Simulation summary

With r²SCAN+rVV10, we obtain for C8H10Cu2I3NO2 (P-1, no. 2) a conduction-band density-of-states effective mass of 6.1 mₑ, a Nc at 300 K of 3.7e+20 cm⁻³, an energy separation to the next conduction band of 0.05 eV, a valence-band hole effective mass of 3.5 mₑ, a valence-band density-of-states effective mass of 6.3 mₑ and a hole effective density of states (Nv) at 300 K of 3.9e+20 cm⁻³. With r²SCAN+rVV10, we obtain for KLaGeSe4 (P21) a conduction-band density-of-states effective mass of 1.5 mₑ, a Nc at 300 K of 4.7e+19 cm⁻³, an energy separation to the next conduction band of 0.14 eV, a valence-band hole effective mass of 0.67 mₑ, a valence-band density-of-states effective mass of 1.6 mₑ and a hole effective density of states (Nv) at 300 K of 5.3e+19 cm⁻³. Calculations on CaTbCuSe2S (Cmcm, no. 63) with r²SCAN yield a conduction-band density-of-states effective mass of 0.73 mₑ, a Nc at 300 K of 1.6e+19 cm⁻³, an energy separation to the next conduction band of 0.38 eV, a valence-band hole effective mass of 0.98 mₑ, a valence-band density-of-states effective mass of 1.0 mₑ and a hole effective density of states (Nv) at 300 K of 2.6e+19 cm⁻³. Calculations on K2SrCd2S4 (C2/m, no. 12) with r²SCAN+rVV10 yield a conduction-band density-of-states effective mass of 0.31 mₑ, a Nc at 300 K of 4.3e+18 cm⁻³, an energy separation to the next conduction band of 1.19 eV, a valence-band hole effective mass of 1.2 mₑ, a valence-band density-of-states effective mass of 3.8 mₑ and a hole effective density of states (Nv) at 300 K of 1.9e+20 cm⁻³. With r²SCAN, we obtain for Li5AgS3 (C2/c, no. 15) a conduction-band density-of-states effective mass of 0.35 mₑ, a Nc at 300 K of 5.3e+18 cm⁻³, an energy separation to the next conduction band of 0.38 eV, a valence-band hole effective mass of 0.92 mₑ, a valence-band density-of-states effective mass of 1.7 mₑ and a hole effective density of states (Nv) at 300 K of 5.5e+19 cm⁻³. Calculations on Cs2Rh3S4 (Fmmm, no. 69) with r²SCAN+rVV10 yield a conduction-band density-of-states effective mass of 10 mₑ, a Nc at 300 K of 8.1e+20 cm⁻³, a ΔE to next CB (same spin) of 0.21 eV, a valence-band hole effective mass of 2.4 mₑ, a valence-band density-of-states effective mass of 2.8 mₑ and a hole effective density of states (Nv) at 300 K of 1.2e+20 cm⁻³. With r²SCAN, we obtain for RbThBS4 (P2_1/m, no. 11) a conduction-band density-of-states effective mass of 3.7 mₑ, a Nc at 300 K of 1.8e+20 cm⁻³, an energy separation to the next conduction band of 0.23 eV, a valence-band hole effective mass of 0.79 mₑ, a valence-band density-of-states effective mass of 2.1 mₑ and a hole effective density of states (Nv) at 300 K of 7.7e+19 cm⁻³. With r²SCAN+rVV10, we obtain for Cs4OBr2 (I4/mmm, no. 139) a conduction-band density-of-states effective mass of 0.42 mₑ, a Nc at 300 K of 6.9e+18 cm⁻³, an energy separation to the next conduction band of 0.95 eV, a valence-band hole effective mass of 1.1 mₑ, a valence-band density-of-states effective mass of 6.1 mₑ and a hole effective density of states (Nv) at 300 K of 3.8e+20 cm⁻³. With r²SCAN+U, we obtain for Fe2ScF9 (P-3m1, no. 164) a conduction-band density-of-states effective mass of 36 mₑ, a Nc at 300 K of 5.4e+21 cm⁻³, a ΔE to next CB (same spin) of 0.00 eV, a valence-band hole effective mass of 2.9 mₑ, a valence-band density-of-states effective mass of 9.3 mₑ and a hole effective density of states (Nv) at 300 K of 7.2e+20 cm⁻³. With r²SCAN+rVV10, we obtain for C12H12Cl3FN4O3S (P1) a conduction-band density-of-states effective mass of 6.2 mₑ, a Nc at 300 K of 3.9e+20 cm⁻³, an energy separation to the next conduction band of 0.03 eV, a valence-band hole effective mass of 14 mₑ, a valence-band density-of-states effective mass of 8.0 mₑ and a hole effective density of states (Nv) at 300 K of 5.7e+20 cm⁻³. Calculations on AgPtIO6 (P-31c) with r²SCAN yield a conduction-band density-of-states effective mass of 0.63 mₑ, a Nc at 300 K of 1.3e+19 cm⁻³, an energy separation to the next conduction band of 0.77 eV, a valence-band hole effective mass of 2.0 mₑ, a valence-band density-of-states effective mass of 4.0 mₑ and a hole effective density of states (Nv) at 300 K of 2e+20 cm⁻³. With r²SCAN+U+rVV10, we obtain for CsMnFe2Br8 (Cm, no. 8) a conduction-band density-of-states effective mass of 7.5 mₑ, a Nc at 300 K of 5.2e+20 cm⁻³, a ΔE to next CB (same spin) of 0.08 eV, an energy distance to the bottom of the conduction band of opposite spin of 2.57 eV, a valence-band hole effective mass of 8.8 mₑ and a valence-band density-of-states effective mass of 7.4 mₑ. With r²SCAN, we obtain for Na3PoF (Pm-3m, no. 221) a conduction-band density-of-states effective mass of 0.21 mₑ, a Nc at 300 K of 2.3e+18 cm⁻³, an energy separation to the next conduction band of 2.31 eV, a valence-band hole effective mass of 0.72 mₑ, a valence-band density-of-states effective mass of 2.9 mₑ and a hole effective density of states (Nv) at 300 K of 1.3e+20 cm⁻³. With r²SCAN+rVV10, we obtain for C15H10N4O2 (P-1, no. 2) a conduction-band density-of-states effective mass of 5.5 mₑ, a Nc at 300 K of 3.2e+20 cm⁻³, an energy separation to the next conduction band of 0.41 eV, a valence-band hole effective mass of 5.6 mₑ, a valence-band density-of-states effective mass of 9.0 mₑ and a hole effective density of states (Nv) at 300 K of 6.7e+20 cm⁻³. With r²SCAN+U+rVV10, we obtain for MnS2O6F2 (P-3, no. 147) a conduction-band density-of-states effective mass of 0.60 mₑ, a Nc at 300 K of 1.2e+19 cm⁻³, a ΔE to next CB (same spin) of 0.32 eV, a valence-band hole effective mass of 7.2 mₑ, a valence-band density-of-states effective mass of 11 mₑ and a hole effective density of states (Nv) at 300 K of 8.9e+20 cm⁻³. With r²SCAN, we obtain for Ra2MgMoO6 (Fm-3m, no. 225) a conduction-band density-of-states effective mass of 2.6 mₑ, a Nc at 300 K of 1.1e+20 cm⁻³, an energy separation to the next conduction band of 0.74 eV, a valence-band hole effective mass of 2.9 mₑ, a valence-band density-of-states effective mass of 13 mₑ and a hole effective density of states (Nv) at 300 K of 1.2e+21 cm⁻³. With r²SCAN, we obtain for CaInNbO5 (C2/c, no. 15) a conduction-band density-of-states effective mass of 0.63 mₑ, a Nc at 300 K of 1.3e+19 cm⁻³, an energy separation to the next conduction band of 0.28 eV, a valence-band hole effective mass of 4.2 mₑ, a valence-band density-of-states effective mass of 8.6 mₑ and a hole effective density of states (Nv) at 300 K of 6.3e+20 cm⁻³. With r²SCAN+rVV10, we obtain for Nd2H2I3Br (P3m1, no. 156) a conduction-band density-of-states effective mass of 4.5 mₑ, a Nc at 300 K of 2.4e+20 cm⁻³, an energy separation to the next conduction band of 0.21 eV, a valence-band hole effective mass of 1.5 mₑ, a valence-band density-of-states effective mass of 2.4 mₑ and a hole effective density of states (Nv) at 300 K of 9.2e+19 cm⁻³. With r²SCAN, we obtain for Na3U2VSe6 (C2/m) a conduction-band density-of-states effective mass of 6.6 mₑ, a Nc at 300 K of 4.2e+20 cm⁻³, a ΔE to next CB (same spin) of 0.42 eV, an energy distance to the bottom of the conduction band of opposite spin of 0.80 eV, a valence-band hole effective mass of 3.6 mₑ and a valence-band density-of-states effective mass of 4.7 mₑ. With r²SCAN, we obtain for Li2VTeO6 (Pnn2) a conduction-band density-of-states effective mass of 2.1 mₑ, a Nc at 300 K of 7.6e+19 cm⁻³, a ΔE to next CB (same spin) of 0.24 eV, a valence-band hole effective mass of 31 mₑ, a valence-band density-of-states effective mass of 18 mₑ and a hole effective density of states (Nv) at 300 K of 1.9e+21 cm⁻³. With r²SCAN+rVV10, we obtain for Na4ZnP2 (R-3m, no. 166) a conduction-band density-of-states effective mass of 0.24 mₑ, a Nc at 300 K of 2.9e+18 cm⁻³, an energy separation to the next conduction band of 2.22 eV, a valence-band hole effective mass of 1.5 mₑ, a valence-band density-of-states effective mass of 3.6 mₑ and a hole effective density of states (Nv) at 300 K of 1.7e+20 cm⁻³. With r²SCAN+rVV10, we obtain for C7H14ClNO6 (P-1, no. 2) a conduction-band density-of-states effective mass of 15 mₑ, a Nc at 300 K of 1.4e+21 cm⁻³, an energy separation to the next conduction band of 0.01 eV, a valence-band hole effective mass of 24 mₑ, a valence-band density-of-states effective mass of 13 mₑ and a hole effective density of states (Nv) at 300 K of 1.2e+21 cm⁻³. With r²SCAN+U, we obtain for MnCr(PO4)2 (P2_1/m, no. 11) a conduction-band density-of-states effective mass of 6.3 mₑ, a Nc at 300 K of 3.9e+20 cm⁻³, a ΔE to next CB (same spin) of 1.60 eV, a valence-band hole effective mass of 7.7 mₑ, a valence-band density-of-states effective mass of 8.3 mₑ and a hole effective density of states (Nv) at 300 K of 6e+20 cm⁻³. Calculations on C4H12N10O8 (P-1) with r²SCAN+rVV10 yield a conduction-band density-of-states effective mass of 10 mₑ, a Nc at 300 K of 8e+20 cm⁻³, an energy separation to the next conduction band of 0.09 eV, a valence-band hole effective mass of 4.4 mₑ, a valence-band density-of-states effective mass of 4.7 mₑ and a hole effective density of states (Nv) at 300 K of 2.6e+20 cm⁻³. With r²SCAN, we obtain for Ba2UO3N (Immm) a conduction-band density-of-states effective mass of 1.4 mₑ, a Nc at 300 K of 4.3e+19 cm⁻³, a ΔE to next CB (same spin) of 0.06 eV, a valence-band density-of-states effective mass of 36 mₑ, a hole effective density of states (Nv) at 300 K of 5.5e+21 cm⁻³ and a spacing between the uppermost valence band and the next one of like spin of 0.80 eV. With r²SCAN, we obtain for K6MgO4 (P63mc) a conduction-band density-of-states effective mass of 0.58 mₑ, a Nc at 300 K of 1.1e+19 cm⁻³, an energy separation to the next conduction band of 1.52 eV, a valence-band hole effective mass of 4.1 mₑ, a valence-band density-of-states effective mass of 3.7 mₑ and a hole effective density of states (Nv) at 300 K of 1.8e+20 cm⁻³. Calculations on Ba2TcF8 (C2/m, no. 12) with r²SCAN yield a conduction-band density-of-states effective mass of 24 mₑ, a Nc at 300 K of 2.9e+21 cm⁻³, a ΔE to next CB (same spin) of 0.12 eV, an energy distance to the bottom of the conduction band of opposite spin of 1.14 eV, a valence-band hole effective mass of 30 mₑ and a valence-band density-of-states effective mass of 16 mₑ. With r²SCAN, we obtain for NaLiReF6 (P-31c, no. 163) a conduction-band density-of-states effective mass of 25 mₑ, a Nc at 300 K of 3.2e+21 cm⁻³, a ΔE to next CB (same spin) of 0.00 eV, an energy distance to the bottom of the conduction band of opposite spin of 1.87 eV, a valence-band density-of-states effective mass of 31 mₑ and a hole effective density of states (Nv) at 300 K of 4.4e+21 cm⁻³. Calculations on MgNiMnO(PO4)2 (Pnma, no. 62) with r²SCAN+U yield a conduction-band density-of-states effective mass of 1.1 mₑ, a Nc at 300 K of 2.9e+19 cm⁻³, a ΔE to next CB (same spin) of 0.00 eV, an energy distance to the bottom of the conduction band of opposite spin of 1.53 eV, a valence-band hole effective mass of 12 mₑ and a valence-band density-of-states effective mass of 6.4 mₑ. With r²SCAN+rVV10, we obtain for Tl3Nd2DySe6 (C2/m, no. 12) a conduction-band density-of-states effective mass of 2.7 mₑ, a Nc at 300 K of 1.1e+20 cm⁻³, an energy separation to the next conduction band of 0.17 eV, a valence-band hole effective mass of 0.28 mₑ, a valence-band density-of-states effective mass of 0.29 mₑ and a hole effective density of states (Nv) at 300 K of 4e+18 cm⁻³. Calculations on Sr2BiAlO6 (P2_1/c, no. 14) with r²SCAN yield a conduction-band density-of-states effective mass of 0.51 mₑ, a Nc at 300 K of 9.1e+18 cm⁻³, an energy separation to the next conduction band of 1.54 eV, a valence-band hole effective mass of 1.8 mₑ, a valence-band density-of-states effective mass of 4.9 mₑ and a hole effective density of states (Nv) at 300 K of 2.7e+20 cm⁻³. With r²SCAN, we obtain for MgCdS2 (Pmn2_1, no. 31) a conduction-band density-of-states effective mass of 0.24 mₑ, a Nc at 300 K of 2.9e+18 cm⁻³, an energy separation to the next conduction band of 1.49 eV, a valence-band hole effective mass of 0.95 mₑ, a valence-band density-of-states effective mass of 2.6 mₑ and a hole effective density of states (Nv) at 300 K of 1.1e+20 cm⁻³.